Computed values

crystal & space group & theory & remark & E_form [eV atom⁻¹] \\
\hline
trigonal NaAgCdSe2 & No. 156 & GGA-PBEsol & - & -0.57 \\
YCoFeSi2 & I-4m2 & HSE & doubtful: it includes the strain energy of another functional's geometry & -0.48 \\